Calculated properties

At the DFT (r2SCAN) level, cubic Cu3WO6 in Pa-3, No. 205 (at T = 300 K) shows a lattice component of thermal conductivity (κ_l) of 1.4 W/m·K, a lattice thermal conductivity κ_l in the absence of isotopic disorder of 1.4 W/m·K, a lattice contribution to the thermal conductivity with 100 nm grains of 1.0 W/m·K, a lattice thermal diffusivity α_L of 0.51 mm²/s, a ρc_v of 2.74 MJ/(m³ K) and a mode-heat-capacity-weighted average anharmonic linewidth as a percentage of frequency of 7.2.
According to DFT (r2SCAN), monoclinic ScGa3N4 in Cm, No. 8 (at T = 300 K) has a lattice thermal conductivity along the a axis of 61 W/m·K, a κ_L along b of 82 W/m·K and a κ_L along c of 58 W/m·K.